Computed values

hybrid DFT (HSE06) run on In4NSbAs2 in Pmm2 finished: energy relative to the composition-weighted average of In4NSb3 and In4NAs3 in their Pmm2 forms = -2.346 meV per atom